Compound, Space group, System, Method, Remark, Result
cubic Al3InAs4, P-43m, "lithium substituting for aluminum, atomically ordered alloy", DD-RSH-CAM, may be too deep; not converged with the cell's size, (0/−) acceptor level above the valence band 0.44 eV; (0/−) acceptor level below the conduction band 1.81 eV; (−/2−) double acceptor level above the valence band 0.68 eV; (−/2−) double acceptor level below the conduction band 1.57 eV
hexagonal lanthana, P-3m1, "nitrogen substituting for oxygen, overall spin moment 2 μB when the defect charge is +3, 1 μB when it is +2", r2SCAN, one charge is never the lowest (negative U); this method missed its lab check, (3+/2+) triple donor level above the valence band 0.88 eV; (3+/2+) triple donor level below the conduction band 3.34 eV
Mn interstitial in a-HfO2, -, averaged over the lowest-energy site in each cell, r2SCAN, not checked against measurements; a learned potential made the glass, (4+/3+) transition level above the valence band 0.61 eV; (3+/2+) triple donor level above the valence band 1.54 eV
stibnite antimony sulfide, Pnma, "yttrium substituting for antimony, Wyckoff 4c, CN = 5 (S), d_avg = 2.70 Å", r2SCAN+rVV10 with HSE06 band edges, a lower state may be missing; the carriers may be the host's own; less sure for a partly filled d or f shell, (2+/0) transition level above the valence band 0.37 eV; (2+/0) transition level below the conduction band 1.46 eV; (0/2−) transition level above the valence band 1.44 eV; (0/2−) transition level below the conduction band 0.39 eV